DFT results

## SrZrO3 perovskite with 2 Na on Sr sites and 1 oxygen vacancy per 8 f.u., lowest arrangement found, stress-free, space group Pm
r²SCAN+rVV10 results
remark: not checked against measurements
effective coordination number of Na: 4.9
largest displacement of Na from its ideal site: 0.38 Å
mean bond length of Zr: 2.081 Å
shortest bond of Zr: 1.950 Å
effective coordination number of Zr: 5.7
largest displacement of Zr from its ideal site: 0.23 Å